Q: What does DFT (r2SCAN) give for a H interstitial defect next to an O self-interstitial in cubic In₂O₃ (net spin 1 μB at charge +2 and 0 μB at charge +1, in a metastable form at charge +2) (remark: the pair isn't bound at some charges; one charge would lose its carrier to a band; such barriers missed their lab check, and real ones can be far lower)?
A: The ΔEb for electron capture, q = +2 (classical, from potential energy curves along the configuration coordinate) is 0.21 eV.

Q: What does HISS give for substitutional Zn on the Hf site in ZrHfO₄ (space group Pc) (net spin 0 μB at charge 0 and 1 μB at charge -1) (remark: a lower electronic state was found; one charge is never the lowest (negative U); such values missed their lab check)?
A: The relaxation energy in charge state 0, from the equilibrium geometry of charge state -1 is 3.68 eV.

Q: What does DFT (r2SCAN) give for substitutional Sn on the Hf site next to a Cu interstitial defect in monoclinic HfO₂ (space group P2₁/c) (charge +1, atom: O with 1 Cu at 1.99 Å, 3 Hf at 2.20 to 2.40 Å and 1 Sn at 2.21 Å, 2.0 Å from the defect)?
A: The ground-state Bader charge of O is -1.32 e and the Bader charge difference Δq of O (defective minus pristine crystal) is 0.04 e.

Q: What does DFT (r2SCAN) give for a C-on-Si antisite defect next to substitutional P on the Si site in 4H-SiC (space group P6₃mc) (on the quasi-cubic site of Si and the quasi-cubic site of Si, net spin 1 μB at charge 0 and 0 μB at charge -1) (remark: one charge is never the lowest (negative U); this method missed its lab check)?
A: The transition level ε(-/0) measured from the VBM is 2.57 eV and the transition level ε(-/0) measured down from the CBM is 0.03 eV.

Q: What does ωB97M-V/SMD//B3LYP-D4 give for the aqueous Ge(SiH₃)(OH)₂-SiH₃ + OH⁻ reaction (Ge–Si cleavage, SiGe cluster model) (no further explicit waters, etchant at 1 mol/L, associative path) (remark: this method missed its lab check; with so few waters the barrier may be far off; ωB97M-V's barriers for Ge and SiGe are far above those from measured etch rates)?
A: The largest free energy barrier at 25 °C measured from the reactants or any preceding minimum is 51.8 kJ mol⁻¹, the log10 of the Eyring rate constant per bond (s⁻¹) at 25 °C and 1 M etchant is 3.7 and the log k2 (Eyring, per bond, k2 in M⁻¹ s⁻¹, 25 °C, infinite dilution) is 8.1.

Q: What does one-shot HSE06 on r2SCAN+rVV10 orbitals and geometries give for an M-phase (P21/c) Hf₀.₅Zr₀.₅O₂ (001) film with 6 layers of metal ions and vacuum on both sides (Hf and Zr in alternate planes, 2×1 cell, bare, doped with 2 Lu for Hf and 1 O vacancy per 53 Å² cell, dopants in the outermost cation layer at the face with the lower vacuum level before doping) (remark: not checked against measurements)?
A: The Lu solution energy with bixbyite Lu₂O₃ as source and monoclinic HfO₂ as sink is 0.053 eV per Lu.

Task: estimate the result of a collision-limit estimate on ωB97M-V//PBE0-D3(BJ) for the gas-phase reaction LaCp2(NH2) → LaCp2 + NH2 (remark: not checked against measurements).
Answer: maximum possible log10 k∞ at 200 °C, k∞ in s⁻¹ -26.8, maximum possible log10 k∞ at 300 °C, k∞ in s⁻¹ -19.1 and maximum possible log10 k∞ at 400 °C, k∞ in s⁻¹ -13.6

Task: estimate the LAK on r2SCAN geometries result for a Zn atom (bonded to 4 O; 3.65 Å from the defect) at an O vacancy holding one H (charge +1; as H on metal; the missing O was bonded to 1 Ga and 2 Zn; nearest metals Ga at 1.8 Å, Zn at 1.9 Å, Zn at 2.4 Å, Zn at 3.3 Å and Zn at 3.4 Å) in amorphous Ga-Zn mixed oxide with a molar Ga-to-Zn ratio of 1:2 (remark: such values missed their lab check; a learned potential made the glass; the sign means little, as η is near 1).
Answer: electric quadrupole interaction constant C_Q(⁶⁷Zn) 24.0 MHz

Task: estimate the DFT (r2SCAN) result for a N interstitial defect in monoclinic ZrO₂ (space group P2₁/c) (net spin 0 μB at charge -1 and 1 μB at charge -2) (remark: one charge is never the lowest (negative U); this method missed its lab check).
Answer: transition level ε(2-/-) measured from the VBM 3.59 eV and transition level ε(2-/-) measured down from the CBM 0.56 eV

Q: What does r2SCAN+rVV10 give for a lone W adatom on the Zn-alloyed Al(111) surface, with Zn in 25% of top-layer sites (remark: not checked against measurements; a lower route may have been missed; a lower site may have been missed; the adatom is metastable, as it's lower once it enters or rearranges the surface; it may sink or react before it hops; the adatom is partly embedded, or the surface buckles under it; functionals disagree on its spin; the added element's arrangement is assumed)?
A: The minimum activation energy for surface diffusion by hopping is 0.507 eV and the Ea (exchange mechanism, adatom with surface atom) is 0.000 eV.

Q: What does DFT (PBEsol) give for the band of the O-H stretch of hydrogen-bonded OH bonded to Hf and Si (one mode per cell) at the reacting site before the step O-HfCl3* + O → O-HfOCl2* + Cl (earlier: HfCl4 binds at O-H and loses Cl as HCl) on Q³ α-cristobalite SiO₂(101) surface (4.9 SiOH nm⁻²) (1.6 nm² cell) (remark: such values missed their lab check in r2SCAN+rVV10)?
A: The harmonic vibrational frequency is 3267 cm-1.

Task: estimate the DFT (r2SCAN) result for a V_O–N complex near the o-Hf₀.₅Zr₀.₅O₂(100)/a-Al₂O₃ interface (0.7 Å into the amorphous Al2O3 from interface 1) (remark: one site in one model; a metastable level in HSE06; the glass itself may hold the carrier; the passivant doesn't stay bonded at the defect; the same calculation in HSE06 missed its lab check).
Answer: ε(+4/+3) − E_VBM (orthorhombic Hf₀.₅Zr₀.₅O₂) 0.59 eV